formula  system  theory  remark  Voronoi spin population of the atom [electrons]
2H-aluminum nitride  Hf_{Al}–Ti_{Al} complex, charge -1, spin 3/2, about C1 symmetry, nucleus: Ti with 4 N at 2.07 to 2.18 Å, part of the defect and with the most spin  r²SCAN on HSE06 geometries  the ground state is unsure  1.610